Calculated properties

| formula | space group | functional | result |
|---|---|---|---|
| monoclinic HfZn$_2$Al$_5$ | C2/m, No. 12 | r2SCAN meta-GGA | cell volume per atom 16.5 Å³ per atom |
| tetragonal Ti$_2$Fe$_2$RuIrGa$_2$ | P$\bar{4}$m2, No. 115 | r2SCAN meta-GGA | DOS at E$_F$ with SOC 0.27 per eV per atom |
| tetragonal K₂WBr₂Cl₄ | I4/m, tetragonal | HSE06 hybrid DFT | largest sphere-integrated W moment magnitude 1.21 μB |
| CsKNa2S2 | P4mm | r2SCAN+rVV10 | Na–S nearest-neighbor distance 2.80 angstrom; Cs–S nearest-neighbor distance 3.37 angstrom; K–S nearest-neighbor distance 3.46 angstrom |